Ra₂AsI (R3̄m, No. 166) | hybrid DFT (HSE06) | theoretical minimum vertical gap between the valence and conduction bands 1.86 eV | theoretical electronic band gap Eg with SOC included 1.74 eV | theoretical direct band gap with SOC 1.74 eV
RbCuPuS3 (Cmcm) | r2SCAN+rVV10 | electron effective mass for density of states calculations 6.5 mₑ | effective conduction band density of states (300 K) 4.2e+20 cm⁻³ | separation between the lowest conduction band and the next one of the same spin 0.00 eV | energy distance to the bottom of the conduction band of opposite spin 1.31 eV | hole mass 2.4 mₑ | m*_DOS,h 2.4 mₑ